Br2 Cr1 O2 V1 [Pmm2, orthorhombic] / r²SCAN+U+rVV10 / mh* along b: 1.6 mₑ / hole effective mass along the a axis: 4.2 mₑ / hole mass parallel to the c-axis: 10 mₑ
Ag1 F6 Ga1 Sr1 [P-31c, trigonal] / r2SCAN / dE_g/dP: -32.1 meV/GPa / calculated slope of Eg versus the natural logarithm of volume: 1.09 eV / calculated direct-gap volume deformation potential aV: 1.09 eV / bulk modulus −V(∂P/∂V): 33.9 GPa
C6H9ClN2 [P-1] / r²SCAN+rVV10 / energy offset between the first and second valence bands: 0.32 eV
Ba2 Ga1 Sn2 [Amm2, orthorhombic] / r2SCAN / reflection dip wavelength λ_dip: 520 nm / reflectivity at the dip: 38 %